{"formula": "MnPb3Se2Te2", "sg": "Pm", "xc": "SevenNet-0 (machine-learned potential)", "remark": "not the ground state; without LO-TO splitting", "top optical phonon [cm⁻¹]": 178}